DFT results

Compound & Case & Functional & Remark & log10 of the relative uptake rate on W(110) versus SiO$_{2}$ at 150 °C & log10 of the relative uptake rate on W(110) versus SiO$_{2}$ at 250 °C & log10 of the relative uptake rate on W(110) versus SiO$_{2}$ at 350 °C \\
\hline
bare W(110) versus amorphous SiO2 with 4.1 OH per nm² & initial uptake of tetrakis(ethylmethylamido)hafnium after the inhibitor butanal (100 Pa; a layer with a one-molecule gap in each cell wherever it stays), precursor at 10 Pa & transition-state theory on optB88-vdW//r²SCAN+rVV10 (no better than guessing on published processes) & r2SCAN+rVV10 missed its lab check on sticking probabilities; first steps on ideal surfaces, not a film's selectivity; one patch of a glass that a learned potential made; the slab has a lower form; this approach missed its lab check on selectivity; uptake on SiO2 may be too high; uptake on W(110) may be too high & -4.4 & -5.7 & -6.5 \\